First-principles data

ZrSn7O16 (P2/m, No. 10), temperature: 300 / Boltzmann equation in PET-MAD, on a structure that the potential relaxed and DFT didn't / 4ph share of the total scattering rate of heat-carrying phonons at 300 K (phonon BTE with an ML potential) 3.8 % / phonon mean-free-path at a normalised accumulated thermal conductivity of 0.5 at 300 K (Peierls–Boltzmann equation, ML interatomic potential) 60.6 nm / lattice thermal conductivity κa at 300 K (Boltzmann transport, ML potential) 23.16 W/(m K) / κL along b at 300 K (BTE, MLIP) 41.48 W/(m K) / lattice thermal conductivity κL in the c direction at 300 K from the phonon BTE with a machine learning interatomic potential 24.16 W/(m K)
ThZr6Ni7In3PbBi3 (R3, No. 146), temperature: 300 / Boltzmann equation in PET-MAD, on a structure that the potential relaxed and DFT didn't / 4ph share of the total scattering rate of heat-carrying phonons at 300 K (phonon BTE with an ML potential) 2.9 % / phonon mean-free-path at a normalised accumulated thermal conductivity of 0.5 at 300 K (Peierls–Boltzmann equation, ML interatomic potential) 76.1 nm / lattice thermal conductivity κa at 300 K (Boltzmann transport, ML potential) 4.52 W/(m K) / κL along b at 300 K (BTE, MLIP) 4.52 W/(m K) / lattice thermal conductivity κL in the c direction at 300 K from the phonon BTE with a machine learning interatomic potential 4.76 W/(m K)
YCo3O6 (C2/c, No. 15), temperature: 300 / Boltzmann equation in PET-MAD, on a structure that the potential relaxed and DFT didn't / 4ph share of the total scattering rate of heat-carrying phonons at 300 K (phonon BTE with an ML potential) 3.7 % / phonon mean-free-path at a normalised accumulated thermal conductivity of 0.5 at 300 K (Peierls–Boltzmann equation, ML interatomic potential) 29.3 nm / lattice thermal conductivity κa at 300 K (Boltzmann transport, ML potential) 34.04 W/(m K) / κL along b at 300 K (BTE, MLIP) 31.50 W/(m K) / lattice thermal conductivity κL in the c direction at 300 K from the phonon BTE with a machine learning interatomic potential 11.10 W/(m K)
Au4Ga3RhO8 (P63/mmc, No. 194), temperature: 300, grain: 50 / Boltzmann equation in PET-MAD, on a structure that the potential relaxed and DFT didn't / 4ph share of the total scattering rate of heat-carrying phonons at 300 K (phonon BTE with an ML potential) 7.7 % / phonon mean-free-path at a normalised accumulated thermal conductivity of 0.5 at 300 K (Peierls–Boltzmann equation, ML interatomic potential) 103.4 nm / lattice thermal conductivity κa at 300 K (Boltzmann transport, ML potential) 16.59 W/(m K) / κL along b at 300 K (BTE, MLIP) 16.59 W/(m K) / lattice thermal conductivity κL in the c direction at 300 K from the phonon BTE with a machine learning interatomic potential 22.83 W/(m K) / mean LTC in 50 nm grains at 300 K from Boltzmann transport calculations using a machine-learned force field 6.78 W/(m K)